Simulation summary

1. electron-impact dissociative attachment of InF2I gas forming InF2 and I⁻: PBE0-D3(BJ)//ωB97X-D3(BJ) (remark: not checked against measurements) thermochemical threshold at 0 K -0.40 eV
2. electron-impact dissociative attachment of WF2Cl3 gas forming WFCl3 and F⁻: PBE0-D3(BJ)//ωB97X-D3(BJ) (remark: not checked against measurements) thermochemical threshold at 0 K 1.28 eV
3. gas-phase dissociative ionization e⁻ + HiPr-amd → CH3CHNHC(CH3)NCH(CH3)2 + CH3⁺ + 2 e⁻, parent molecule: N,N'-diisopropylacetamidine: ωB97M-V//ωB97X-D3(BJ) thermochemical threshold at 0 K 13.22 eV
4. dissociative electron ionisation of an isolated Co(O2CH)2 molecule into Co(O2CH)⁺, neutral O2CH and 2 outgoing electrons: PBE0-D3(BJ)//ωB97X-D3(BJ) (remark: not checked against measurements) thermochemical threshold at 0 K 12.26 eV